First-principles data

| compound | case | method | remark | result |
|---|---|---|---|---|
| α-cristobalite SiO2(101) with 4.9 single silanols per nm² | reaction O-AlMe(OiPr)* → O-AlHMe* + Me2C=O (β-hydride elimination; following O-H* + AlMe2(OiPr) → O-AlMe(OiPr)* + CH4; the grafted Al is bonded to one O and one OH of the surface), 1.63 nm² cell | HSE06-D3(BJ)//r2SCAN+rVV10 | not checked against measurements; a higher saddle may lie on the way | energy barrier 2.45 eV; reverse activation barrier measured from the adsorbed final state 0.57 eV; overall energy barrier including desorption (largest rise from any state to a later one) 2.69 eV |
| otherwise clean silicon (001)-(2×1) surface | reaction SiHCl* → SiCl* + H* (decomposition of an adsorbed fragment; the group's H moves to a surface Si atom that is two bonds from its site) bridging the two atoms of one dimer (Si and Si), A = 2.36 nm² per surface cell | RPBE//r2SCAN+rVV10 | r2SCAN+rVV10 missed its lab check on barriers; the path was followed in a higher electronic state | energy barrier 0.89 eV; activation energy of the reverse reaction 0.83 eV |